Relaxed structures from a DFT study of Pb substituting for Al at the Σ7 (321)[-111] symmetric tilt grain boundary in fcc Al; one Pb atom per 0.30 nm² of boundary, pulled along its normal at 0 K with the lateral lattice held, 52-site bicrystal 4.9 Å across at its narrowest with boundaries 14 Å apart

They can include metastable forms, forms that only their symmetry keeps from distorting, and reference structures, such as a clean host or a free molecule. Many lattices were held, and may come from another functional. Learned potentials proposed many of the starting structures, and made any amorphous part.

A periodic cell (50 Al and 2 Pb atoms), relaxed in PBEsol with the lattice held, which leaves a tensile stress of 7.6 GPa along z:
52
Lattice="4.6375 4.338 0 -2.3188 4.338 0 0 0 33.9767" pbc="T T T"
Al 1.764 5.086 0.423
Pb -1.171 3.534 1.075
Al 2.868 3.929 2.756
Al 0.574 5.493 3.3
Al 0.578 2.702 4.038
Al -1.764 4.242 4.433
Al 2.866 5.79 5.087
Al 2.897 3.004 5.76
Al 0.533 4.548 6.304
Al 0.528 1.738 6.877
Al 2.86 7.638 7.482
Al 2.84 4.844 8.062
Al 0.513 6.378 8.653
Al 0.513 3.585 9.248
Al 0.507 0.793 9.834
Al 2.813 6.676 10.422
Al 2.807 3.883 10.997
Al 0.481 5.434 11.623
Al 0.47 2.627 12.183
Al -1.848 4.172 12.794
Al 2.784 5.708 13.361
Al 2.755 2.92 13.959
Al 0.458 4.483 14.551
Al 0.389 1.687 15.156
Al 2.713 7.572 15.696
Al 0.451 6.334 16.814
Al 0.548 3.579 17.408
Pb 3.48 5.133 18.063
Al -0.554 4.735 19.743
Al 1.739 3.171 20.29
Al 1.734 5.961 21.029
Al 4.078 4.423 21.419
Al -0.553 2.874 22.076
Al -0.584 5.658 22.752
Al 1.78 4.115 23.294
Al 1.785 6.925 23.868
Al -0.548 1.025 24.472
Al -0.527 3.819 25.052
Al 1.8 2.286 25.644
Al 1.8 5.078 26.239
Al 1.805 7.871 26.826
Al -0.5 1.987 27.411
Al -0.494 4.78 27.987
Al 1.832 3.229 28.613
Al 1.844 6.036 29.174
Al 4.161 4.492 29.783
Al -0.471 2.957 30.351
Al -0.442 5.745 30.949
Al 1.855 4.182 31.541
Al 1.924 6.979 32.147
Al -0.4 1.093 32.685
Al 1.861 2.332 33.803

A periodic cell (50 Al and 2 Pb atoms), relaxed in PBEsol with the lattice held, which leaves a tensile stress of 7.6 GPa along z:
52
Lattice="4.6375 4.338 0 -2.3188 4.338 0 0 0 34.4086" pbc="T T T"
Al 1.684 5.033 0.432
Pb -1.405 3.698 0.922
Al 2.909 3.961 2.832
Al 0.637 5.514 3.39
Al 0.686 2.747 4.221
Al -1.681 4.271 4.527
Al 2.948 5.818 5.163
Al 3.003 3.045 5.884
Al 0.633 4.593 6.443
Al 0.616 1.765 6.997
Al -1.679 3.331 7.597
Al 2.938 4.879 8.186
Al 0.605 6.412 8.773
Al 0.604 3.616 9.365
Al 0.604 0.827 9.965
Al 2.902 6.715 10.543
Al 2.895 3.921 11.114
Al 0.569 5.473 11.754
Al 0.556 2.663 12.307
Al -1.759 4.21 12.924
Al 2.873 5.738 13.48
Al 2.84 2.952 14.076
Al 0.55 4.511 14.687
Al 0.47 1.722 15.299
Al 2.818 7.59 15.795
Al 0.521 6.375 16.897
Al 0.631 3.647 17.626
Pb 3.737 4.968 18.105
Al -0.593 4.701 20.046
Al 1.672 3.148 20.621
Al 1.623 5.917 21.448
Al 3.994 4.395 21.742
Al -0.639 2.847 22.385
Al -0.694 5.62 23.107
Al 1.678 4.072 23.667
Al 1.695 6.901 24.22
Al 3.99 5.335 24.82
Al -0.626 3.788 25.409
Al 1.708 2.254 25.994
Al 1.708 5.051 26.59
Al 1.709 7.84 27.189
Al -0.588 1.954 27.766
Al -0.582 4.748 28.337
Al 1.744 3.198 28.977
Al 1.758 6.008 29.531
Al 4.073 4.462 30.147
Al -0.559 2.934 30.705
Al -0.525 5.719 31.299
Al 1.765 4.161 31.908
Al 1.844 6.95 32.521
Al -0.502 1.081 33.02
Al 1.793 2.302 34.124

A periodic cell (50 Al and 2 Pb atoms), relaxed in RPBE with the lattice held, which leaves a compressive stress of 2.1 GPa along z:
52
Lattice="4.6915 4.3885 0 -2.3458 4.3885 0 0 0 29.1288" pbc="T T T"
Al 1.37 1.722 0.577
Al 1.256 4.478 0.608
Pb -1.422 3.078 0.675
Al 3.498 4.711 2.098
Al 1.099 6.278 2.633
Al 1.102 3.377 3.1
Al -1.204 4.984 3.562
Al 3.473 6.583 4.154
Al 3.472 3.746 4.726
Al 1.129 5.294 5.251
Al 1.132 2.468 5.773
Al -1.211 4.056 6.299
Al 3.473 5.626 6.835
Al 1.134 7.188 7.38
Al 1.133 4.365 7.908
Al 1.133 1.54 8.436
Al -1.205 3.104 8.982
Al 3.477 4.675 9.516
Al 1.134 6.267 10.038
Al 1.139 3.431 10.562
Al -1.21 4.977 11.095
Al 3.484 6.535 11.665
Al 3.473 3.753 12.263
Al 1.163 5.352 12.688
Al 1.157 2.444 13.179
Al -1.225 4.009 13.742
Al 0.97 7.046 15.134
Al 1.085 4.291 15.17
Pb 3.763 5.689 15.248
Al -1.152 4.061 16.664
Al 1.247 2.494 17.198
Al 1.242 5.395 17.663
Al 3.549 3.787 18.129
Al -1.129 2.188 18.719
Al -1.129 5.025 19.292
Al 1.214 3.477 19.816
Al 1.211 6.303 20.337
Al 3.553 4.715 20.864
Al -1.131 3.144 21.4
Al 1.207 1.583 21.944
Al 1.208 4.405 22.473
Al 1.208 7.229 23
Al 3.545 5.666 23.547
Al -1.137 4.094 24.081
Al 1.206 2.503 24.604
Al 1.2 5.337 25.127
Al 3.549 3.791 25.659
Al -1.146 2.233 26.23
Al -1.135 5.015 26.827
Al 1.175 3.415 27.254
Al 1.179 6.323 27.744
Al 3.563 4.757 28.305

A periodic cell (50 Al and 2 Pb atoms), relaxed in RPBE with the lattice held, which leaves a tensile stress of 0.5 GPa along z:
52
Lattice="4.6915 4.3885 0 -2.3458 4.3885 0 0 0 30.0027" pbc="T T T"
Al 1.442 1.769 0.344
Al 1.293 4.511 0.551
Pb -1.418 3.088 0.908
Al 3.362 4.613 2.252
Al 0.924 6.164 2.729
Al 0.958 3.294 3.17
Al -1.353 4.908 3.768
Al 3.315 6.491 4.32
Al 3.305 3.642 4.905
Al 0.974 5.203 5.429
Al 0.967 2.393 5.965
Al -1.374 3.966 6.515
Al 3.312 5.535 7.055
Al 0.971 7.091 7.611
Al 0.97 4.274 8.149
Al 0.97 1.448 8.688
Al -1.369 3.016 9.249
Al 3.311 4.589 9.783
Al 0.967 6.175 10.318
Al 0.972 3.331 10.861
Al -1.384 4.883 11.418
Al 3.307 6.45 11.987
Al 3.306 3.672 12.577
Al 0.981 5.251 13.006
Al 0.955 2.356 13.54
Al -1.393 3.914 14.166
Al 0.895 7.004 15.343
Al 1.044 4.263 15.553
Pb 3.755 5.686 15.912
Al -1.024 4.162 17.254
Al 1.415 2.61 17.73
Al 1.38 5.479 18.173
Al 3.691 3.866 18.771
Al -0.976 2.283 19.322
Al -0.967 5.131 19.907
Al 1.364 3.571 20.432
Al 1.371 6.381 20.967
Al 3.712 4.807 21.517
Al -0.974 3.237 22.057
Al 1.367 1.681 22.613
Al 1.368 4.498 23.151
Al 1.368 7.325 23.69
Al 3.707 5.757 24.251
Al -0.973 4.184 24.785
Al 1.371 2.598 25.321
Al 1.365 5.442 25.863
Al 3.721 3.89 26.42
Al -0.97 2.323 26.988
Al -0.969 5.1 27.579
Al 1.356 3.522 28.008
Al 1.381 6.417 28.542
Al 3.73 4.86 29.167

A periodic cell (50 Al and 2 Pb atoms), relaxed in RPBE with the lattice held, which leaves a tensile stress of 2.0 GPa along z:
52
Lattice="4.6915 4.3885 0 -2.3458 4.3885 0 0 0 30.8766" pbc="T T T"
Al 1.529 1.786 0.188
Al 1.376 4.528 0.519
Pb -1.398 3.078 1.025
Al 3.282 4.544 2.413
Al 0.823 6.094 2.808
Al 0.875 3.26 3.33
Al -1.441 4.867 3.95
Al 3.206 6.444 4.483
Al 3.205 3.587 5.092
Al 0.875 5.159 5.617
Al 0.858 2.345 6.167
Al -1.481 3.918 6.73
Al 3.204 5.485 7.272
Al 0.858 7.038 7.846
Al 0.859 4.222 8.388
Al 0.857 1.394 8.939
Al -1.486 2.965 9.506
Al 3.194 4.536 10.043
Al 0.85 6.116 10.6
Al 0.85 3.272 11.155
Al -1.504 4.831 11.72
Al 3.185 6.397 12.291
Al 3.181 3.612 12.866
Al 0.852 5.182 13.336
Al 0.814 2.307 13.9
Al -1.522 3.866 14.517
Al 0.817 6.985 15.626
Al 0.969 4.243 15.956
Pb 3.744 5.691 16.465
Al -0.936 4.228 17.852
Al 1.522 2.677 18.246
Al 1.47 5.512 18.77
Al 3.786 3.904 19.39
Al -0.86 2.327 19.922
Al -0.859 5.185 20.531
Al 1.471 3.612 21.056
Al 1.488 6.427 21.606
Al 3.827 4.853 22.168
Al -0.858 3.286 22.712
Al 1.487 1.733 23.285
Al 1.487 4.549 23.827
Al 1.488 7.376 24.378
Al 3.831 5.806 24.946
Al -0.849 4.234 25.483
Al 1.495 2.655 26.038
Al 1.494 5.499 26.595
Al 3.849 3.939 27.159
Al -0.84 2.374 27.731
Al -0.837 5.159 28.305
Al 1.492 3.589 28.776
Al 1.53 6.463 29.339
Al 3.867 4.903 29.955

A periodic cell (50 Al and 2 Pb atoms), relaxed in RPBE with the lattice held, which leaves a tensile stress of 2.8 GPa along z:
52
Lattice="4.6915 4.3885 0 -2.3458 4.3885 0 0 0 31.7504" pbc="T T T"
Al 1.819 2.319 0.127
Al 1.731 5.109 0.39
Pb -1.232 3.499 1.031
Al 2.937 3.983 2.55
Al 0.582 5.589 2.979
Al 0.586 2.744 3.618
Al -1.746 4.347 4.132
Al 2.925 5.914 4.689
Al 2.943 3.065 5.308
Al 0.588 4.634 5.843
Al 0.585 1.806 6.407
Al -1.759 3.382 6.959
Al 2.922 4.948 7.511
Al 0.581 6.505 8.096
Al 0.578 3.679 8.639
Al 0.572 0.853 9.191
Al 2.922 6.806 9.765
Al 2.911 3.987 10.309
Al 0.565 5.565 10.876
Al 0.559 2.722 11.434
Al -1.795 4.281 11.996
Al 2.896 5.84 12.579
Al 2.875 3.048 13.155
Al 0.557 4.634 13.647
Al 0.521 1.76 14.214
Al 2.823 7.709 14.786
Al 0.525 6.456 16.003
Al 0.614 3.667 16.265
Pb 3.577 5.277 16.907
Al -0.593 4.791 18.425
Al 1.762 3.185 18.853
Al 1.758 6.03 19.494
Al 4.091 4.428 20.008
Al -0.581 2.86 20.564
Al -0.599 5.709 21.183
Al 1.756 4.14 21.718
Al 1.759 6.969 22.282
Al 4.102 5.393 22.835
Al -0.578 3.827 23.385
Al 1.762 2.269 23.971
Al 1.766 5.095 24.514
Al 1.771 7.922 25.066
Al -0.578 1.968 25.641
Al -0.567 4.788 26.184
Al 1.779 3.21 26.751
Al 1.784 6.053 27.309
Al 4.138 4.494 27.871
Al -0.553 2.935 28.453
Al -0.531 5.726 29.031
Al 1.786 4.141 29.523
Al 1.823 7.016 30.089
Al -0.48 1.067 30.661

A periodic cell (50 Al and 2 Pb atoms), relaxed in RPBE with the lattice held, which leaves a tensile stress of 4.4 GPa along z:
52
Lattice="4.6915 4.3885 0 -2.3458 4.3885 0 0 0 32.6243" pbc="T T T"
Al 1.862 2.304 0.015
Al 1.765 5.088 0.386
Pb -1.232 3.485 1.089
Al 2.885 3.996 2.657
Al 0.545 5.601 3.073
Al 0.547 2.77 3.802
Al -1.795 4.359 4.264
Al 2.87 5.922 4.851
Al 2.899 3.081 5.488
Al 0.531 4.651 6.032
Al 0.528 1.815 6.603
Al -1.813 3.392 7.167
Al 2.865 4.958 7.728
Al 0.522 6.514 8.325
Al 0.518 3.687 8.879
Al 0.514 0.861 9.442
Al 2.859 6.813 10.024
Al 2.851 3.992 10.576
Al 0.503 5.565 11.166
Al 0.495 2.725 11.729
Al -1.855 4.285 12.303
Al 2.835 5.84 12.886
Al 2.811 3.041 13.464
Al 0.491 4.625 13.998
Al 0.445 1.769 14.58
Al 2.766 7.713 15.133
Al 0.475 6.472 16.324
Al 0.572 3.687 16.699
Pb 3.569 5.288 17.401
Al -0.547 4.785 18.969
Al 1.792 3.179 19.389
Al 1.79 6.011 20.116
Al 4.133 4.422 20.576
Al -0.534 2.86 21.165
Al -0.563 5.699 21.802
Al 1.805 4.13 22.345
Al 1.808 6.966 22.916
Al 4.149 5.388 23.48
Al -0.529 3.822 24.042
Al 1.815 2.266 24.638
Al 1.818 5.092 25.192
Al 1.823 7.918 25.756
Al -0.522 1.966 26.337
Al -0.514 4.788 26.89
Al 1.835 3.214 27.479
Al 1.841 6.054 28.043
Al 4.192 4.493 28.618
Al -0.498 2.937 29.198
Al -0.474 5.736 29.779
Al 1.846 4.152 30.311
Al 1.892 7.008 30.894
Al -0.428 1.065 31.446

A periodic cell (50 Al and 2 Pb atoms), relaxed in RPBE with the lattice held, which leaves a tensile stress of 5.5 GPa along z:
52
Lattice="4.6915 4.3885 0 -2.3458 4.3885 0 0 0 33.4982" pbc="T T T"
Al 1.771 5.037 0.39
Pb -1.222 3.502 1.132
Al 2.873 4.037 2.771
Al 0.552 5.633 3.234
Al 0.555 2.813 3.992
Al -1.802 4.387 4.402
Al 2.869 5.952 5.022
Al 2.903 3.124 5.686
Al 0.521 4.692 6.23
Al 0.52 1.85 6.806
Al -1.818 3.431 7.382
Al 2.858 4.996 7.953
Al 0.51 6.549 8.554
Al 0.509 3.724 9.122
Al 0.504 0.899 9.698
Al 2.844 6.852 10.284
Al 2.837 4.029 10.844
Al 0.488 5.6 11.455
Al 0.478 2.758 12.02
Al -1.868 4.323 12.61
Al 2.822 5.877 13.192
Al 2.791 3.069 13.766
Al 0.472 4.652 14.335
Al 0.411 1.818 14.945
Al 2.758 7.763 15.471
Al 0.465 6.519 16.604
Al 0.568 3.741 17.139
Pb 3.573 5.26 17.882
Al -0.533 4.738 19.521
Al 1.787 3.142 19.982
Al 1.783 5.961 20.743
Al 4.14 4.387 21.151
Al -0.531 2.822 21.772
Al -0.565 5.651 22.437
Al 1.817 4.082 22.979
Al 1.819 6.925 23.555
Al 4.155 5.344 24.133
Al -0.52 3.779 24.703
Al 1.828 2.226 25.304
Al 1.829 5.051 25.871
Al 1.834 7.876 26.448
Al -0.506 1.923 27.033
Al -0.498 4.747 27.594
Al 1.851 3.177 28.205
Al 1.86 6.018 28.769
Al 4.207 4.454 29.359
Al -0.483 2.899 29.941
Al -0.452 5.707 30.517
Al 1.867 4.125 31.085
Al 1.928 6.959 31.695
Al -0.418 1.013 32.221
Al 1.874 2.257 33.355

A periodic cell (50 Al and 2 Pb atoms), relaxed in RPBE with the lattice held, which leaves a tensile stress of 4.6 GPa along z:
52
Lattice="4.6915 4.3885 0 -2.3458 4.3885 0 0 0 34.372" pbc="T T T"
Al 2.355 4.453 0.109
Pb -1.756 4.309 1.611
Al 2.311 4.671 3.022
Al 0.015 6.264 3.657
Al 0.02 3.434 4.296
Al -0.01 0.619 4.731
Al 2.36 6.566 5.299
Al 2.376 3.74 5.957
Al 0.007 5.308 6.505
Al 0.002 2.473 7.093
Al 2.356 8.443 7.637
Al 2.34 5.621 8.205
Al 2.344 2.79 8.796
Al -0.007 4.353 9.361
Al -0.004 1.525 9.937
Al 2.334 7.474 10.518
Al 2.322 4.645 11.06
Al -0.017 6.223 11.673
Al -0.021 3.373 12.224
Al -0.026 0.556 12.8
Al 2.316 6.505 13.38
Al 2.288 3.708 13.969
Al -0.02 5.291 14.493
Al -0.101 2.446 15.087
Al 2.278 8.39 15.62
Al 2.271 2.711 16.719
Al -0.004 4.328 17.295
Pb 4.107 4.467 18.798
Al 0.042 4.11 20.208
Al 2.337 2.517 20.843
Al 2.333 5.347 21.482
Al 2.363 8.162 21.918
Al -0.007 2.215 22.485
Al -0.023 5.04 23.143
Al 2.346 3.473 23.691
Al 2.351 6.308 24.279
Al -0.003 0.339 24.823
Al 0.012 3.16 25.392
Al 0.009 5.991 25.982
Al 2.36 4.429 26.547
Al 2.356 7.257 27.123
Al 0.019 1.307 27.704
Al 0.031 4.136 28.247
Al 2.37 2.559 28.858
Al 2.373 5.409 29.41
Al 2.379 8.226 29.987
Al 0.037 2.277 30.566
Al 0.064 5.074 31.155
Al 2.372 3.491 31.678
Al 2.454 6.336 32.274
Al 0.074 0.39 32.808
Al 0.081 6.07 33.905

A periodic cell (50 Al and 2 Pb atoms), relaxed in RPBE with the lattice held, which leaves a tensile stress of 4.2 GPa along z:
52
Lattice="4.6915 4.3885 0 -2.3458 4.3885 0 0 0 33.9351" pbc="T T T"
Al 2.319 4.452 0.133
Pb -1.762 4.18 1.571
Al 2.321 4.644 2.975
Al 0.008 6.228 3.537
Al 0.026 3.403 4.213
Al -0.001 0.597 4.654
Al 2.356 6.542 5.2
Al 2.379 3.711 5.86
Al 0.013 5.284 6.402
Al 0.006 2.449 6.991
Al 2.361 8.418 7.532
Al 2.346 5.597 8.093
Al 2.35 2.767 8.684
Al 0 4.33 9.241
Al 0.001 1.501 9.815
Al 2.342 7.451 10.393
Al 2.329 4.623 10.933
Al -0.009 6.202 11.536
Al -0.011 3.352 12.091
Al -0.017 0.534 12.659
Al 2.328 6.481 13.239
Al 2.296 3.688 13.825
Al -0.007 5.276 14.343
Al -0.085 2.419 14.94
Al 2.291 8.36 15.452
Al 2.29 2.7 16.582
Al 0.013 4.316 17.099
Pb 4.104 4.607 18.534
Al 0.012 4.124 19.94
Al 2.324 2.542 20.501
Al 2.303 5.366 21.18
Al 2.332 8.172 21.616
Al -0.025 2.226 22.167
Al -0.049 5.058 22.827
Al 2.318 3.485 23.368
Al 2.325 6.321 23.958
Al -0.031 0.351 24.497
Al -0.015 3.172 25.059
Al -0.019 6.002 25.649
Al 2.33 4.439 26.207
Al 2.329 7.267 26.781
Al -0.012 1.317 27.359
Al 0.001 4.145 27.898
Al 2.338 2.566 28.503
Al 2.342 5.417 29.057
Al 2.347 8.234 29.626
Al 0.002 2.287 30.206
Al 0.035 5.08 30.79
Al 2.338 3.492 31.309
Al 2.416 6.348 31.906
Al 0.039 0.406 32.418
Al 0.042 6.069 33.543

A periodic cell (50 Al and 2 Pb atoms), relaxed in RPBE with the lattice held, which leaves a tensile stress of 5.6 GPa along z:
52
Lattice="4.6915 4.3885 0 -2.3458 4.3885 0 0 0 33.7167" pbc="T T T"
Al 1.778 5.004 0.381
Pb -1.254 3.552 1.14
Al 2.869 4.063 2.805
Al 0.555 5.655 3.285
Al 0.562 2.84 4.048
Al -1.8 4.411 4.439
Al 2.876 5.976 5.068
Al 2.91 3.151 5.741
Al 0.525 4.72 6.281
Al 0.523 1.876 6.86
Al -1.812 3.459 7.438
Al 2.861 5.023 8.012
Al 0.513 6.576 8.611
Al 0.512 3.752 9.183
Al 0.507 0.927 9.761
Al 2.845 6.881 10.348
Al 2.838 4.057 10.91
Al 0.488 5.629 11.526
Al 0.477 2.786 12.089
Al -1.868 4.353 12.684
Al 2.823 5.907 13.264
Al 2.789 3.098 13.838
Al 0.471 4.68 14.413
Al 0.405 1.849 15.034
Al 2.76 7.794 15.548
Al 0.465 6.549 16.668
Al 0.568 3.772 17.243
Pb 3.596 5.23 17.992
Al -0.53 4.714 19.663
Al 1.788 3.124 20.132
Al 1.779 5.936 20.903
Al 4.141 4.365 21.294
Al -0.532 2.799 21.92
Al -0.568 5.625 22.595
Al 1.817 4.056 23.137
Al 1.82 6.901 23.714
Al 4.154 5.318 24.293
Al -0.519 3.753 24.865
Al 1.83 2.199 25.466
Al 1.831 5.023 26.038
Al 1.836 7.848 26.617
Al -0.502 1.894 27.203
Al -0.494 4.718 27.765
Al 1.856 3.146 28.381
Al 1.866 5.989 28.944
Al 4.211 4.422 29.539
Al -0.48 2.867 30.119
Al -0.444 5.676 30.692
Al 1.873 4.094 31.268
Al 1.939 6.925 31.89
Al -0.416 0.98 32.402
Al 1.88 2.225 33.522
